DFT results

A Ga atom (bonded to 4 O; 2.41 Å from the defect) at interstitial H (charge -1; as H on metal; nearest metals Ga at 1.6 Å, Ga at 2.4 Å, Zn at 2.4 Å, Zn at 2.9 Å and In at 3.2 Å) in amorphous In-Ga-Zn-O (In:Ga:Zn = 5:1:6) was studied in r2SCAN (remark: not checked against measurements; a learned potential made the glass; usually not the lowest form at this charge; without the cell's charged background, about 0.2 eV higher per unit of positive charge; with the core hole its sign may differ), where its Ga 1s binding energy shift without final-state effects, relative to the Ga average in the defect-free film equals 0.03 eV and its initial-state gallium 1s core-electron binding energy minus that of the same atom without the defect equals 0.20 eV.
(2,4-dimethylpentadienyl)(ethylcyclopentadienyl)ruthenium adsorbed on bare TiN(100) surface (1.16 nm² surface unit cell) was studied in r2SCAN+rVV10, where its supercell dipole moment change due to adsorption, positive when the positive end points to the vacuum equals 0.37 e Å, its adsorbate-induced work function shift equals -0.59 eV, its ZPVE contribution to the adsorption energy equals 0.00 eV and its molar entropy of adsorption (harmonic) at 250 °C and 1 bar equals -191 J/(mol K).
the reaction Al(C2H5)I2* → AlI2* + C2H5* on Al-terminated θ-CuAl2(001) was studied in rev-vdW-DF2, where its d_TS(Al-C), breaking bond equals 2.54 Å, its magnitude of the imaginary vibrational wavenumber at the saddle point, slab kept rigid equals 60 cm^-1, its net QTAIM charge on the adsorbate in the transition state equals -0.69 e and its change in forward activation energy on including zero-point energy equals -0.02 eV.
Within transition-state theory on rev-vdW-DF2//r2SCAN+rVV10, dicarbonyl(cyclopentadienyl)cobalt adsorbed on a-SiO2 with a surface OH coverage of 4.1 per nm² (1.45 nm² surface unit cell) (remark: not checked against measurements; one patch of a glass that a learned potential made; the slab has a lower form) is found to have an Arrhenius activation energy E_a,des for desorption of the intact molecule, T = 250 °C of 0.70 eV, a log10[k_des,mol (s⁻¹)] at 150 °C of 9.1, a log10[k_des,mol (s⁻¹)] at 250 °C of 10.7, a log10[k_des,mol (s⁻¹)] at 350 °C of 11.8 and a log10[k_des,mol (s⁻¹)] at 450 °C of 12.5.